Computed values

Crystal, Space group, Method, Remark, Highest-frequency Γ mode without LO–TO splitting [cm-1]
Ti2Co, "Fd-3m, no. 227", DFT-r2SCAN, has imaginary modes; without LO-TO splitting, 302
K3Mg(CO3)(PO4), "Pmmn, no. 59", DFT-r2SCAN, has imaginary modes; without LO-TO splitting, 1522